Simulation summary

## gas-phase dissociative ionization e⁻ + ZrCl(OMe) → ZrCl + OCH3⁺ (rearranged) + 2 e⁻
r²SCAN-D4//ωB97X-D3(BJ) results
remark: not checked against measurements; a ground state's spin is unsure
0 K thermochemical limit for the reaction: 12.43 eV